Q: What does MACE-MPA-0 (machine-learned potential) give for tetragonal Ta2Mn [I4/mmm, No. 139]?
A: The ΔH_f is -0.2 eV per atom.

Q: What does SOGGA give for a neutral manganese antisite on the cobalt site (MnCo) (next to 3 Ga and 5 Mn) in trigonal Mn2Co3Ga [P-3m1, No. 164] (36-atom cell, μ_i = μ_i(pure element)) (remark: doubtful: it includes the strain energy of another functional's geometry)?
A: The E_form is 0.1 eV.

Task: estimate the TASK result for monoclinic Cs2HOCl [P21/m, No. 11] (remark: doubtful).
Answer: orientationally averaged effective hole mass (harmonic average) 5.700 mₑ

Q: What does r2SCAN+SOC give for the (100) surface of tetragonal ScZrTiAl [P4/nmm, No. 129] (film 4.2 angstroms in thickness)?
A: The mean density of states in a window of roughly ±0.2 eV centred on E_F is 1.389 states/eV per atom.

Task: estimate the MACE-MPA-0 (machine-learned potential) result for a neutral arsenic antisite on the tin site (AsSn) in tetragonal SnAs [I4mm, No. 107] (32-atom simulation cell, Sn-rich chemical potentials).
Answer: E_form 0.5 eV

Task: estimate the SOGGA result for a neutral barium vacancy (VBa) (site 2 of 2) in monoclinic Ba6PtS5 [C2/m, No. 12] (36-atom cell, μ_i = μ_i(pure element)) (remark: doubtful: it includes the strain energy of another functional's geometry).
Answer: E_form 7.3 eV

Task: estimate the MACE-MPA-0 (machine-learned potential) result for Co2Pd2Ni3 [R3m].
Answer: elastic tensor component C44 68.62 GPa, ν_H 0.318, longitudinal wave speed c_L in a polycrystal 5.535 km s⁻¹, polycrystalline shear wave velocity 2.860 km s⁻¹ and Θ_D (elastic) 411.6 K

Q: What does PBEsol+DMFT give for a substitutional iron impurity at the molybdenum site (FeMo) in cubic Mo3Al2C [P4132, No. 213] (1 out of 12)?
A: The largest persistent d-electron local moment in the paramagnet is 1.506 μB and the largest equal-time local magnetic moment of any d shell is 2.189 μB.